[r²SCAN] cesium mercury cadmium fluoride (Cs₃Hg₂CdF₉) (space group P3̄m1): ∂Eg/∂p = 10.4 meV/GPa, calculated volumetric deformation potential of the energy gap = -0.64 eV, calculated direct-gap volume deformation potential aV = -1.13 eV, incompressibility K = 61.9 GPa
[r²SCAN] palladium platinum aluminum germanide (Pd₃PtAl₃Ge) (space group R3): magnitude of CQ(Al) = 5.48 MHz, max. NQR freq. (Al) = 1.58 MHz, principal component of the electric field gradient at the germanium site = -5.04 ×10²¹ V/m², EFG asymmetry (Ge) = 0.00, magnitude of CQ(Ge) = 23.9 MHz, max. NQR freq. (Ge) = 3.98 MHz
[r²SCAN] SrCePt2As2 (space group P-3m1): absolute local spin moment on Ce including SOC = 0.81 μ_B, total spin mag. moment incl. SO coupling = 0.76 μB per formula unit
[r²SCAN] Sr₂Sc₄As₃O₂ (space group I4/mmm): ε″ (interband, 3 eV) = 4.7, ε″ (interband, 5 eV) = 7.3
[r²SCAN] HfAlSi (space group Cmcm): per-atom electron population of the occupied Hf(5d) states = 3.4, barycentre of the filled part of the Hf 5d band referenced to the Fermi energy = -2.66 eV, per-atom electron population of the occupied Al(3p) states = 2.1, barycentre of the filled part of the Al 3p band referenced to the Fermi energy = -3.37 eV, per-atom electron population of the occupied Si(3p) states = 2.7, barycentre of the filled part of the Si 3p band referenced to the Fermi energy = -3.81 eV
[r2SCAN+U] ScGeMoO6 (space group P42nm): principal component of the electric field gradient at the scandium site = 2.96 ×10²¹ V/m², EFG asymmetry (Sc) = 0.99, magnitude of CQ(Sc) = 15.7 MHz, max. NQR freq. (Sc) = 3.01 MHz, principal component of the electric field gradient at the germanium site = -3.14 ×10²¹ V/m², EFG asymmetry (Ge) = 0.97
[r2SCAN+rVV10] intermetallic IrPtBi₄ (space group P2/m): 44 component of the elastic stiffness tensor in Voigt notation = 14.8 GPa, 55 component of the elastic stiffness tensor in Voigt notation = 29.4 GPa, 66 component of the elastic stiffness tensor in Voigt notation = 28.4 GPa, 15 component of the elastic stiffness tensor in Voigt notation = 0.0 GPa, 25 component of the elastic stiffness tensor in Voigt notation = 12.1 GPa, 35 component of the elastic stiffness tensor in Voigt notation = -11.5 GPa
[r2SCAN+rVV10] C15H9N3O2 (space group P-1): per-atom electron population of the occupied N(2p) states = 3.4, occupied N 2p band centre relative to the VBM = -5.11 eV
[r²SCAN] intermetallic Y₂NiIrZn (space group Imm2): ε″ (interband, 0.5 eV) = 62, ε″ (interband, 0.75 eV) = 46, ε″ (interband, 1 eV) = 31, ε″ (interband, 1.25 eV) = 24, ε″ (interband, 1.5 eV) = 20, ε″ (interband, 2 eV) = 16
[r²SCAN] tantalum selenide (Ta₅Se₈) (space group C2/m): average net Bader charge per Ta atom = 1.48 e, average net Bader charge per Se atom = -0.92 e
[r2SCAN+U shifted to the HSE06 gap] CsMn(NO2)3 (space group R3): photon energy hν at the 1 per micron onset of direct absorption = 4.14 eV, calculated onset energy in excess of the band gap Eg = 0.08 eV, photon energy hν at the 10 per micron onset of direct absorption = 4.25 eV, direct optical absorption coefficient α at λ = 589 nm = 0.00 per μm, photovoltaic efficiency limit of a 0.5 μm film from direct optical transitions = 0.0 %
[r²SCAN] intermetallic Au₄InGa₂ (space group R3̄m): average imaginary part of the interband relative permittivity (800–2500 nm) = 52
[r²SCAN] magnesium gallium germanide (Mg₈Ga₂Ge) (space group C2/m): bulk modulus K = 46 GPa
[HSE06] silver manganese fluoride (AgMnF₅) (space group C2/c): maximum absolute site-projected moment within Mn spheres = 2.95 μ_B, maximum absolute site-projected moment within Ag spheres = 0.32 μ_B
[HSE06] Li2Hg2TeO6 (space group C2/m): calculated min. direct gap = 3.72 eV, bandgap calculated with spin–orbit coupling (SOC) = 3.31 eV, calculated min. direct gap (incl. SOC) = 3.74 eV
[r²SCAN] yttrium iron ruthenium silicide (Y₂FeRuSi₂) (space group P4̄m2): shear modulus G = 54.9 GPa, Young's modulus E = 140 GPa, Poisson's ratio ν = 0.27, D_calc = 5.83 g cm⁻³, incompressibility K = 101 GPa, universal elastic anisotropy index = 0.87